1. IrMg13 (C2/m): r2SCAN meta-GGA mean atoms-in-molecules (AIM) basin volume for Mg 15.7 Å³, mean atoms-in-molecules (AIM) basin volume for Ir 82.0 Å³
2. Ga3InLa2Zn4 (P-4m2): r2SCAN meta-GGA mean atoms-in-molecules (AIM) basin volume for La 23.3 Å³, mean atoms-in-molecules (AIM) basin volume for Zn 17.8 Å³, mean atoms-in-molecules (AIM) basin volume for In 23.2 Å³, mean atoms-in-molecules (AIM) basin volume for Ga 20.6 Å³